Calculated properties

Crystal  Space group  Theory  Remark  Result
LaScSb (lanthanum scandium antimonide)  I4/mmm  DFT-PBEsol  -  bulk elastic modulus 68 GPa
K2NaRhH6 (potassium sodium rhodium hydride)  P-3m1  rev-vdW-DF2  -  E_f -0.34 eV/atom
intermetallic MgRu2Al3  P4/mmm  hybrid DFT (HSE06)  without LO-TO splitting  top zone-centre optical mode 431 1/cm
Ni6In2N  Fm-3m  AM05  -  calculated energy band gap 0.00 eV